With vdW-DF-cx, we obtain for Cs3Cu8Se6 [C2/m] (+0.5% biaxial strain in the (001) plane) (remark: doubtful) a near-Fermi-level density of states (DOS, window half-width ≈ 0.4 eV) of 0.239 states/eV per atom.